Simulation summary

MACE-MPA-0+D3(BJ) (machine-learned potential) gives BaS2 in Immm (+2.4% biaxial strain in the (010) plane) an energy relative to the unstrained cell of 5.832 meV/atom and a mean in-plane stress, positive in tension of 1.251 GPa.
PET-OMat-S (machine-learned potential) predicts that NaCaLaBr6 in P3 (-0.75% biaxial strain in the (11-20) plane) has an energy relative to the unstrained cell of 0.440 meV/atom and a mean in-plane stress, positive in tension of -0.330 GPa.
GFN1-xTB (tight binding) predicts that beta-Si3N4 in P63/m (+3.38% shear strain between [0001] and [11-20]) has an energy relative to the unstrained cell of 2.889 meV/atom and a shear stress of 2.415 GPa.
MEAM (force field) gives face-centered cubic Pd (+1.5% biaxial strain parallel to (111)) an energy relative to the unstrained cell of 5.352 meV/atom and a mean in-plane stress, positive in tension of 3.688 GPa.